r²SCAN predicts that La4CuIn (C2/c) has a reflectance (450 nm) of 62 %, a reflectance (550 nm) of 66 %, a reflectance (633 nm) of 65 % and a reflectance (650 nm) of 65 %.
r²SCAN gives Sr2LaNp3N8 (Cm) a nearest neighbours (Np–N) of 2.07 Å, a nearest neighbours (La–N) of 2.34 Å and a nearest neighbours (Sr–N) of 2.50 Å.